Simulation summary

a Si vacancy near the interface of SiO2 on Si(110), 6.7 Å into the Si from interface 1, at a site bonded to 4 Si
functional: TASK
remark: one site in one model; one charge is only metastable; a nearby site is lower; a lower state of another sort isn't counted; the same calculation in HSE06 missed its lab check
E<sub>t</sub> − E<sub>v</sub> (+2/+1), Si: -0.47 eV

three-coordinated Si defect (2 × Si, 1 × O neighbors) near the interface of Si(001) with Al<sub>2</sub>O<sub>3</sub>, d = 0.6 Å into Si, interface 1: upper Si(001)/Al<sub>2</sub>O<sub>3</sub>
functional: HSE06
remark: one site in one model; this method failed its lab check
E<sub>t</sub> − E<sub>v</sub> (+1/0), Si: 0.58 eV
E<sub>t</sub> − E<sub>v</sub> (0/-1), Si: 0.94 eV

Si dangling bond (Si_2O≡Si•) near the interface of the HfO<sub>2</sub>/SiO<sub>2</sub> stack with Si(001) (model 2), d = 0.6 Å into Si, interface 1: upper Si(001)/SiO<sub>2</sub>
functional: HSE06
remark: one site in one model; this method failed its lab check
E<sub>t</sub> − E<sub>v</sub> (+1/0), Si: 0.25 eV
E<sub>t</sub> − E<sub>v</sub> (0/-1), Si: 1.09 eV

Si<sub>4</sub>O<sub>5</sub>N<sub>2</sub> layer on Si(001), Si dangling bond (backed by three Si, a centre of the Pb family) with added S near the interface, at a depth of 0.9 Å in the Si from interface 1
functional: TASK
remark: one site in one model; a metastable level in HSE06; a lower structure may be missing; the passivant also bonds to other atoms; a nearby site is lower; a lower state of another sort isn't counted; the same calculation in HSE06 missed its lab check
E<sub>t</sub> − E<sub>v</sub> (0/-1), Si: 0.14 eV

O vacancy near the interface of a Hf<sub>0.5</sub>Zr<sub>0.5</sub>O<sub>2</sub> and SiO<sub>2</sub> bilayer on Si(001), Hf<sub>0.5</sub>Zr<sub>0.5</sub>O<sub>2</sub> outermost, 2.8 Å into the amorphous Hf0.5Zr0.5O2 from interface 3, the second interface of SiO2 with Hf0.5Zr0.5O2, at a site bonded to 1 Hf + 3 Zr
functional: HSE06
remark: one site in one model; a metastable level; the defect moves or rebonds away from this site; a lower structure may be missing; this method missed its lab check
E<sub>t</sub> − E<sub>v</sub> (+2/+1), Si: 1.09 eV
depth of the (+2/+1) transition level below the Si conduction band edge: 0.04 eV
(+2/+1) charge transition level above the a-Hf<sub>0.5</sub>Zr<sub>0.5</sub>O<sub>2</sub> VBM: 4.33 eV
thermodynamic transition level (+2/+1), energy below the conduction band minimum of amorphous Hf<sub>0.5</sub>Zr<sub>0.5</sub>O<sub>2</sub>: 0.97 eV
(+2/+1) charge transition level above the a-SiO<sub>2</sub> VBM: 4.95 eV
thermodynamic transition level (+2/+1), energy below the conduction band minimum of amorphous SiO<sub>2</sub>: 2.53 eV

near-interface Si dangling bond backed by three Si, HfO<sub>2</sub> on Si(001), d = 0.6 Å into Si, interface 1: upper Si(001)/HfO<sub>2</sub>
functional: TASK
remark: one site in one model; the same calculation in HSE06 failed its lab check
E<sub>t</sub> − E<sub>v</sub> (0/-1), Si: 0.73 eV

nitrogen vacancy near the interface of silicon (111) with Si<sub>3</sub>N<sub>4</sub>, a-Si<sub>3</sub>N<sub>4</sub> side, 5.1 Å from interface 2, site with 3 Si nearest neighbors
functional: TASK
remark: one site in one model; not converged with the cell's size; the same calculation in HSE06 missed its lab check
E<sub>t</sub> − E<sub>v</sub> (+1/-1), Si: 0.94 eV

O vacancy near the interface of a ZrO<sub>2</sub> and SiO<sub>2</sub> bilayer on Si(001), ZrO<sub>2</sub> outermost, site bound to 2 Si in amorphous SiO<sub>2</sub>, 2.2 Å from interface 1, where SiO<sub>2</sub> meets the upper (001) face of silicon
functional: r2SCAN
remark: one site in one model; one charge is only metastable; not converged with the cell's size; the same calculation in HSE06 missed its lab check
E<sub>t</sub> − E<sub>v</sub> (+2/+1), Si: -1.13 eV
E<sub>t</sub> − E<sub>v</sub> (+2/0), Si: -1.12 eV
E<sub>t</sub> − E<sub>v</sub> (+1/0), Si: -1.12 eV

H interstitial at the interface of coherently strained Si<sub>0.75</sub>Ge<sub>0.25</sub> on Si(001), Δz = 6.8 Å into Si from interface 1, 2 Si bonded in the +1 state, 1 Si in the -1 state
functional: HSE06
remark: one site in one model; a metastable level; this method missed its lab check
E<sub>t</sub> − E<sub>v</sub> (0/-1), Si: 0.64 eV
depth of the (0/-1) transition level below the Si conduction band edge: 0.49 eV

nitrogen vacancy near the interface of silicon (001) with Si<sub>2</sub>N<sub>2</sub>O, 0.4 Å on the Si side of interface 2, site bonded to 3 Si atoms
functional: HSE06
remark: one site in one model; one charge is only metastable; this method missed its lab check
E<sub>t</sub> − E<sub>v</sub> (+1/0), Si: 1.43 eV
depth of the (+1/0) transition level below the Si conduction band edge: -0.31 eV
(+1/0) charge transition level above the a-Si<sub>2</sub>N<sub>2</sub>O VBM: 3.21 eV
thermodynamic transition level (+1/0), energy below the conduction band minimum of amorphous Si<sub>2</sub>N<sub>2</sub>O: 1.80 eV
E<sub>t</sub> − E<sub>v</sub> (+1/-1), Si: 1.24 eV
depth of the (+1/-1) transition level below the Si conduction band edge: -0.11 eV